Computed values

formula, space group, theory, result
Rb2KPaO4, P2/m, r2SCAN + spin-orbit coupling, spin-splitting energy ΔE (VB) 0.00 meV; spin-splitting coefficient α_VB 0.00 eV Å; SOC-induced conduction-band spin splitting 0.00 meV; CB spin-splitting coefficient α 0.00 eV Å
monoclinic HgRbSbSe3, P2_1/c, r2SCAN + spin-orbit coupling, spin-splitting energy ΔE (VB) 0.00 meV; spin-splitting coefficient α_VB 0.00 eV Å; SOC-induced conduction-band spin splitting 0.00 meV; CB spin-splitting coefficient α 0.00 eV Å
monoclinic tantalum(V) oxybromide, C2/m, r2SCAN + spin-orbit coupling, spin-splitting energy ΔE (VB) 0.00 meV; spin-splitting coefficient α_VB 0.00 eV Å; SOC-induced conduction-band spin splitting 0.00 meV; CB spin-splitting coefficient α 0.00 eV Å
triclinic C10H11CdNO8, P-1, r2SCAN + spin-orbit coupling, spin-splitting energy ΔE (VB) 0.00 meV; spin-splitting coefficient α_VB 0.00 eV Å; SOC-induced conduction-band spin splitting 0.00 meV; CB spin-splitting coefficient α 0.00 eV Å
tetragonal Cl4FrH2Rb, I422, r2SCAN + spin-orbit coupling, spin-splitting energy ΔE (VB) 72 meV; spin-splitting coefficient α_VB 0.34 eV Å; SOC-induced conduction-band spin splitting 0.00 meV
rhombohedral sodium hexafluorobismuthate, R-3, r2SCAN + spin-orbit coupling, spin-splitting energy ΔE (VB) 0.00 meV; spin-splitting coefficient α_VB 0.00 eV Å; SOC-induced conduction-band spin splitting 0.00 meV; CB spin-splitting coefficient α 0.00 eV Å
SeS2, C2, r2SCAN + spin-orbit coupling, spin-splitting energy ΔE (VB) 11 meV; spin-splitting coefficient α_VB 0.22 eV Å; SOC-induced conduction-band spin splitting 9 meV; CB spin-splitting coefficient α 0.20 eV Å
orthorhombic magnesium metaborate, Pbcn, r2SCAN + spin-orbit coupling, spin-splitting energy ΔE (VB) 0.00 meV; spin-splitting coefficient α_VB 0.00 eV Å; SOC-induced conduction-band spin splitting 0.00 meV; CB spin-splitting coefficient α 0.00 eV Å
monoclinic Ba9Ca3Mo4N16, P2_1, r2SCAN + spin-orbit coupling, spin-splitting energy ΔE (VB) 0.00 meV; SOC-induced conduction-band spin splitting 0.00 meV
monoclinic CePbRb2S4, P2/m, r2SCAN + spin-orbit coupling, spin-splitting energy ΔE (VB) 0.00 meV; spin-splitting coefficient α_VB 0.00 eV Å; SOC-induced conduction-band spin splitting 0.00 meV; CB spin-splitting coefficient α 0.00 eV Å
orthorhombic AsBaNa3Sb2Sr2, Amm2, r2SCAN + spin-orbit coupling, spin-splitting energy ΔE (VB) 0.00 meV; spin-splitting coefficient α_VB 0.16 eV Å; SOC-induced conduction-band spin splitting 0.00 meV
tetragonal BiHMgSr, P4/nmm, r2SCAN + spin-orbit coupling, spin-splitting energy ΔE (VB) 0.00 meV; spin-splitting coefficient α_VB 0.00 eV Å; SOC-induced conduction-band spin splitting 0.00 meV; CB spin-splitting coefficient α 0.00 eV Å
monoclinic CsNbO4Sr, P2_1/m, r2SCAN + spin-orbit coupling, spin-splitting energy ΔE (VB) 0.00 meV; spin-splitting coefficient α_VB 0.00 eV Å; SOC-induced conduction-band spin splitting 0.00 meV; CB spin-splitting coefficient α 0.00 eV Å
monoclinic C8H10O8, P2_1/c, r2SCAN + spin-orbit coupling, spin-splitting energy ΔE (VB) 0.00 meV; spin-splitting coefficient α_VB 0.00 eV Å; SOC-induced conduction-band spin splitting 0.00 meV; CB spin-splitting coefficient α 0.00 eV Å
rhombohedral Cl6Na2PbSr, R3, r2SCAN + spin-orbit coupling, spin-splitting energy ΔE (VB) 0.00 meV; SOC-induced conduction-band spin splitting 71 meV; CB spin-splitting coefficient α 0.36 eV Å
trigonal Cl6KLiSn, P-31c, r2SCAN + spin-orbit coupling, spin-splitting energy ΔE (VB) 0.00 meV; spin-splitting coefficient α_VB 0.00 eV Å; SOC-induced conduction-band spin splitting 0.00 meV; CB spin-splitting coefficient α 0.00 eV Å
orthorhombic In2NpO8Sc, Cmmm, r2SCAN + spin-orbit coupling, spin-splitting energy ΔE (VB) 0.00 meV; spin-splitting coefficient α_VB 0.00 eV Å; SOC-induced conduction-band spin splitting 0.00 meV; CB spin-splitting coefficient α 0.00 eV Å
rhombohedral Br4HgMg, R-3m, r2SCAN + spin-orbit coupling, spin-splitting energy ΔE (VB) 0.00 meV; spin-splitting coefficient α_VB 0.00 eV Å; SOC-induced conduction-band spin splitting 0.00 meV; CB spin-splitting coefficient α 0.00 eV Å
Y2ScIn3Se6, C2/m, r2SCAN + spin-orbit coupling, spin-splitting energy ΔE (VB) 0.00 meV; spin-splitting coefficient α_VB 0.00 eV Å; SOC-induced conduction-band spin splitting 0.00 meV; CB spin-splitting coefficient α 0.00 eV Å
trigonal HfO6Pt2, P-31m, r2SCAN + spin-orbit coupling, spin-splitting energy ΔE (VB) 0.00 meV; spin-splitting coefficient α_VB 0.00 eV Å; SOC-induced conduction-band spin splitting 0.00 meV; CB spin-splitting coefficient α 0.00 eV Å
Tl2B2Se7, C2/c, r2SCAN + spin-orbit coupling, spin-splitting energy ΔE (VB) 0.00 meV; spin-splitting coefficient α_VB 0.00 eV Å; SOC-induced conduction-band spin splitting 0.00 meV; CB spin-splitting coefficient α 0.00 eV Å
trigonal AlCdIO6, P-31c, r2SCAN + spin-orbit coupling, spin-splitting energy ΔE (VB) 0.00 meV; spin-splitting coefficient α_VB 0.00 eV Å; SOC-induced conduction-band spin splitting 0.00 meV; CB spin-splitting coefficient α 0.00 eV Å
wurtzite CdO, P63mc, r2SCAN + spin-orbit coupling, spin-splitting energy ΔE (VB) 0.00 meV; spin-splitting coefficient α_VB 0.23 eV Å; SOC-induced conduction-band spin splitting 0.00 meV; CB spin-splitting coefficient α 0.18 eV Å
monoclinic CaCsPSe4, P2_1/m, r2SCAN + spin-orbit coupling, spin-splitting energy ΔE (VB) 0.00 meV; spin-splitting coefficient α_VB 0.00 eV Å; SOC-induced conduction-band spin splitting 0.00 meV; CB spin-splitting coefficient α 0.00 eV Å
LuBiO4, P2/c, r2SCAN + spin-orbit coupling, spin-splitting energy ΔE (VB) 0.00 meV; spin-splitting coefficient α_VB 0.00 eV Å; SOC-induced conduction-band spin splitting 0.00 meV; CB spin-splitting coefficient α 0.00 eV Å
triclinic C18H20Ag2N8, P-1, r2SCAN + spin-orbit coupling, spin-splitting energy ΔE (VB) 0.00 meV; spin-splitting coefficient α_VB 0.00 eV Å; SOC-induced conduction-band spin splitting 0.00 meV; CB spin-splitting coefficient α 0.00 eV Å
monoclinic N3Na3Tc, P2_1/c, r2SCAN + spin-orbit coupling, spin-splitting energy ΔE (VB) 0.00 meV; spin-splitting coefficient α_VB 0.00 eV Å; SOC-induced conduction-band spin splitting 0.00 meV; CB spin-splitting coefficient α 0.00 eV Å
orthorhombic AsBaHLi2, Cmcm, r2SCAN + spin-orbit coupling, spin-splitting energy ΔE (VB) 0.00 meV; spin-splitting coefficient α_VB 0.00 eV Å; SOC-induced conduction-band spin splitting 0.00 meV; CB spin-splitting coefficient α 0.00 eV Å
PbUO2(SeO3)2, Pmc21, r2SCAN + spin-orbit coupling, spin-splitting energy ΔE (VB) 13 meV; spin-splitting coefficient α_VB 0.13 eV Å; SOC-induced conduction-band spin splitting 3 meV
trigonal Br9Cs2RbSb2, P-3m1, r2SCAN + spin-orbit coupling, spin-splitting energy ΔE (VB) 0.00 meV; spin-splitting coefficient α_VB 0.00 eV Å; SOC-induced conduction-band spin splitting 0.00 meV; CB spin-splitting coefficient α 0.00 eV Å
Ba3PbV4O14, P-1, r2SCAN + spin-orbit coupling, spin-splitting energy ΔE (VB) 0.00 meV; spin-splitting coefficient α_VB 0.00 eV Å; SOC-induced conduction-band spin splitting 0.00 meV; CB spin-splitting coefficient α 0.00 eV Å
triclinic Br6InNaSn2, P1, r2SCAN + spin-orbit coupling, spin-splitting energy ΔE (VB) 30 meV; SOC-induced conduction-band spin splitting 44 meV; CB spin-splitting coefficient α 0.35 eV Å